Computed values

r²SCAN predicts that monoclinic NbAg2LiSe3S (space group Cm) has a hole conductivity effective mass (directional harmonic mean) of 0.759 m_e, a maximum zone-centre vibrational frequency of the computational cell of 424.4 cm^-1 and a mixing energy relative to LiAg2NbSe4 and LiAg2NbS4 in the P-42m structure of -1.996 meV/atom.

TASK predicts that rhombohedral MgBaTe2 (space group R3m) has a hole conductivity effective mass (directional harmonic mean) of 0.392 m_e.